Calculated properties

Formula & Symmetry & Method & Result \\
\hline
iron lead silicide (Fe3PbSi2) & P-6m2 & PBEsol & elastic constant C13 82.44 GPa; elastic constant C33 247.8 GPa; elastic constant C44 28.50 GPa; maximum site-projected spin moment 1.457 Bohr magnetons; Poisson's ratio (Voigt–Reuss–Hill average) 0.356; speed of sound (longitudinal, polycrystalline) 5.195 km/s \\
Hf2Sn & I4/mmm & HISS & elastic constant C13 79.49 GPa; elastic constant C33 206.9 GPa; elastic constant C44 100.8 GPa; Poisson's ratio (Voigt–Reuss–Hill average) 0.283 \\
scandium aluminum nitride (ScAl4N5) & I4/m & PBEsol & elastic constant C13 151.8 GPa; elastic constant C33 396.9 GPa; elastic constant C44 243.0 GPa; Poisson's ratio (Voigt–Reuss–Hill average) 0.189; speed of sound (longitudinal, polycrystalline) 11.01 km/s; shear sound speed (polycrystalline) 6.816 km/s \\
cobalt nickel zinc nitride (Co2NiZnN) & P4/mmm & PBEsol & elastic constant C13 150.3 GPa; elastic constant C33 385.2 GPa; elastic constant C44 60.36 GPa; maximum site-projected spin moment 0.542 Bohr magnetons; Poisson's ratio (Voigt–Reuss–Hill average) 0.328; speed of sound (longitudinal, polycrystalline) 6.359 km/s \\
Pb2CdS3 & P-3m1 & LDA & elastic constant C13 56.13 GPa; elastic constant C33 101.2 GPa; elastic constant C44 38.41 GPa; Poisson's ratio (Voigt–Reuss–Hill average) 0.316; speed of sound (longitudinal, polycrystalline) 3.869 km/s; shear sound speed (polycrystalline) 2.008 km/s \\
rubidium beryllium antimonide (RbBeSb) & P-6m2 & PBEsol & elastic constant C13 6.90 GPa; elastic constant C33 51.25 GPa; elastic constant C44 14.30 GPa; Poisson's ratio (Voigt–Reuss–Hill average) 0.210; speed of sound (longitudinal, polycrystalline) 3.921 km/s; shear sound speed (polycrystalline) 2.375 km/s \\
iron cobalt germanide (Fe2CoGe) & P4/mmm & HSE06 & elastic constant C13 99.91 GPa; elastic constant C33 218.2 GPa; elastic constant C44 86.60 GPa; maximum site-projected spin moment 3.215 Bohr magnetons; Poisson's ratio (Voigt–Reuss–Hill average) 0.269 \\
La-Co-Al compound LaCo5Al2 & I4/mmm & PBEsol & elastic constant C13 121.4 GPa; elastic constant C33 206.5 GPa; elastic constant C44 66.11 GPa; maximum site-projected spin moment 1.139 Bohr magnetons; Poisson's ratio (Voigt–Reuss–Hill average) 0.310; speed of sound (longitudinal, polycrystalline) 5.367 km/s \\